Computed values

PBEsol ΔSCF on r2SCAN+rVV10 geometries gives a C atom (in C10H29N4Ta; bonded to 3 H and C; one of 3 alike) of reacted Ta(NtBu)(NMe2)3 (turned into C10H29N4Ta (with H2 from the slab, on O)) on α-cristobalite SiO₂(101) slab with single (Q3) silanols at a coverage of 4.9 nm⁻² (adsorbate coverage of 0.61 per nm²) (remark: its lab check passed, but had no case like this; other products may be lower) a C 1s core-level binding energy (CLBE, from the surface's pre-adsorption vacuum level, aligned to one measured peak) of 290.41 eV.